Simulation summary

ZrSnBr6 (space group C2/m) / r²SCAN+D3(BJ) / bulk modulus B 18 GPa
Nb6MnAl (space group Pm-3) / PET-OMat-S (machine-learned potential) / bulk modulus B 176 GPa
Sn3Cu8 (space group C2/m) / r2SCAN / bulk modulus B 115 GPa
FrTlMnF5 (space group Pmmm) / r2SCAN / bulk modulus B 26 GPa
Eu2CN2Cl2 (space group C2/m) / MACE-MPA-0 (machine-learned potential) / bulk modulus B 41 GPa
GePTe3 (space group R-3) / MACE-MPA-0+D3(BJ) (machine-learned potential) / bulk modulus B 31 GPa
CdIr7 (space group Fm-3m), fixed Ir7Ga cell / GFN1-xTB (tight binding) / bulk modulus B 269 GPa
Ge4Sn2STe5 (space group P3m1) / PBEsol / bulk modulus B 43 GPa
Al5Ag4 (space group P-1) / MACE-MPA-0 (machine-learned potential) / bulk modulus B 79 GPa
Bi2Cu3K2Rb (space group R-3m) / HSE06 / bulk modulus B 18 GPa
AlLaH6 (space group R-3m) / PBEsol / bulk modulus B 62 GPa
YbSbO4 (space group I41/amd) / r2SCAN / bulk modulus B 148 GPa
TlBaO6I (space group P312) / r2SCAN / bulk modulus B 80 GPa
Lu2C3N6 (space group C2/m) / PET-MAD-S 1.6 (machine-learned potential) / bulk modulus B 107 GPa
Sr3SnSe (space group Pm-3m) / vdW-DF2 / bulk modulus B 26 GPa
Sr2Te3 (space group P-1) / PBEsol / bulk modulus B 29 GPa